DFT results

Y–Si co-doped polar o-phase ZrO2 (Pca2_1) with Y on 12.5% and Si on 6.25% of cation sites, compensated by vacancies on 3.12% of O sites, zero stress, single Zr26Y4Si2O62 SQS, single domain, axis 1 ∥ long axis, axis 3 ∥ P (fluorite reference) by r2SCAN+rVV10 -> clamped-ion piezoelectric coefficient e33 0.49 C m⁻², e33 − e33^(0), with e33^(0) the clamped-ion term -1.16 C m⁻², C33 (clamped-ion) 419 GPa
Ga/V co-substituted Pca2₁ ZrO2 (Ga on 9.38% of cation sites, V on 9.38% of cation sites), zero stress, single Zr26Ga3V3O64 SQS, single domain, axis 1 ∥ long axis, axis 3 ∥ P (fluorite reference) by r2SCAN+rVV10 (remark: the polar phase is strongly distorted) -> clamped-ion piezoelectric coefficient e33 0.50 C m⁻², e33 − e33^(0), with e33^(0) the clamped-ion term -1.57 C m⁻², C33 (clamped-ion) 434 GPa
polar orthorhombic HfO2 (No. 29) with 3.12% of the anions replaced by N and 1.56% of the O sites vacant to balance charge, (001) thin film biaxially strained by 0%, Hf32O61N2 simulation cell, single-domain state, x_1 along the long axis, x_3 along P measured from fluorite by r2SCAN+rVV10 -> clamped-ion piezoelectric coefficient e33 0.59 C m⁻², e33 − e33^(0), with e33^(0) the clamped-ion term -1.69 C m⁻², C33 (clamped-ion) 456 GPa
polar orthorhombic (Pca21) ZrO2 with Ge on 6.25% of the cation sites and Sn on 6.25% of the cation sites, stress-free, one quasi-random Zr28Ge2Sn2O64 cell, single domain, axis 1 the long one and 3 along the polarization as counted from fluorite by r2SCAN+rVV10 -> clamped-ion piezoelectric coefficient e33 0.52 C m⁻², e33 − e33^(0), with e33^(0) the clamped-ion term -3.23 C m⁻², C33 (clamped-ion) 436 GPa
Sr/W co-substituted Pca2₁ ZrO2 (Sr on 6.25% of cation sites, W on 6.25% of cation sites), zero stress, single Zr28Sr2W2O64 SQS, single domain, axis 1 ∥ long axis, axis 3 ∥ P (fluorite reference) by r2SCAN+rVV10 -> clamped-ion piezoelectric coefficient e33 0.63 C m⁻², e33 − e33^(0), with e33^(0) the clamped-ion term -2.75 C m⁻², C33 (clamped-ion) 419 GPa